Computed values

KVHBP2O9 in #2 was studied in r2SCAN+U, where its 24 component of the elastic stiffness tensor in Voigt notation equals -5.6 GPa, its 25 component of the elastic stiffness tensor in Voigt notation equals 5.8 GPa, its 26 component of the elastic stiffness tensor in Voigt notation equals -3.8 GPa, its 34 component of the elastic stiffness tensor in Voigt notation equals -17.4 GPa, its 35 component of the elastic stiffness tensor in Voigt notation equals 7.0 GPa and its 36 component of the elastic stiffness tensor in Voigt notation equals -5.2 GPa.
Ca4Mg3Ga in #123 was studied in DFT (r2SCAN), where its CIELAB lightness equals 82, its CIE a* equals 0.00, its CIELAB b* (+ yellow, − blue) equals 5 and its chroma in the CIE L*a*b* colour space equals 5.
Within DFT (r2SCAN), Zn14GaAl in #123 is found to have a ⟨V_Bader⟩(Zn) of 14.7 Å^3, a ⟨V_Bader⟩(Ga) of 16.4 Å^3 and a ⟨V_Bader⟩(Al) of 12.8 Å^3.
CuPdTeO6 in #15 was studied in DFT (r2SCAN), where its hull distance equals 12 meV atom⁻¹, its cohesive energy E_c equals 3.79 eV/atom, its crystal density equals 6.51 g/cm3 and its formation energy with SOC equals -0.745 eV/atom.
Within DFT (r2SCAN), La3Y4In4 in Immm is found to have an yttrium site moment of 0.18 μB.
Within GW (G₀W₀@r2SCAN), BiTeO4 in #5 is found to have a calculated lowest direct bandgap of 4.27 eV, a quasi-particle pole strength at the valence band top of 0.77, a quasiparticle residue at the bottom of the conduction band of 0.81, a calculated E_g (with SOC) of 3.98 eV and a calculated direct band gap with SOC of 4.14 eV.
Within r2SCAN+rVV10, LaSc2Te4 in #63 is found to have an average net Bader charge per La atom of 1.69 e, an average net Bader charge per Sc atom of 1.63 e and an average net Bader charge per Te atom of -1.24 e.
Within DFT (r2SCAN), K3GdF6 in #14 is found to have a DOS effective mass m_d* of the conduction band of 31 m₀, an effective conduction band density of states (300 K) of 4.3e+21 per cm³, a ΔE to next CB (same spin) of 0.00 eV, a separation between E_c↑ and E_c↓ of 0.13 eV, a hole DOS mass m_dh of 21 m₀ and an effective density of states for holes at room temperature of 2.4e+21 per cm³.
Within r2SCAN+rVV10, P-AuBr is found to have an electron effective mass in the ab plane of 0.67 m₀ and an electron m* (∥ c) of 0.65 m₀.
Within DFT (r2SCAN), AgZn in #8 is found to have a 4d-projected local density of states at the Fermi level per eV per silver atom of 0.032 and a 3d-projected local density of states at the Fermi level per eV per zinc atom of 0.004.
Cu2Au6Ge in C2/m was studied in DFT (r2SCAN), where its real part of the relative permittivity at 633 nm equals -14 and its absorptive part ε_2 of the complex permittivity for 633 nm light equals 14.
Within DFT (r2SCAN), Ca8AgSn2 in #12 is found to have a D(E_F) with spin-orbit interaction of 0.49 per eV per atom.
ZnHfTeO6 in #163 was studied in r2SCAN + spin-orbit coupling, where its spin-splitting energy ΔE (VB) equals 0.00 meV, its linear-in-k valence-band spin-splitting parameter equals 0.00 eV Å, its spin splitting of the conduction band equals 0.00 meV and its conduction-band spin-splitting coefficient α equals 0.00 eV Å.
Within DFT (r2SCAN), Sr6RhPd2 in #14 is found to have an E_form of -0.34 eV/atom.
TaMoN in #129 was studied in DFT (r2SCAN), where its 5d-projected local density of states at the Fermi level per eV per tantalum atom equals 0.31, its 4d-projected local density of states at the Fermi level per eV per molybdenum atom equals 0.31 and its 2p-projected local density of states at the Fermi level per eV per nitrogen atom equals 0.048.
RbMn2Cl5 in #63 was studied in r2SCAN+U+rVV10 shifted to the HSE06 gap, where its photon energy at which the direct absorption coefficient reaches 1 μm⁻¹ equals 5.37 eV, its calculated absorption threshold measured from the band-gap energy equals 0.25 eV, its photon energy at which the direct absorption coefficient reaches 10 μm⁻¹ equals 6.08 eV, its direct contribution to the absorption coefficient at 589 nm equals 0.00 per μm and its ideal solar conversion efficiency of a 0.5 micron thick PV cell without phonon-assisted absorption equals 0.0 %.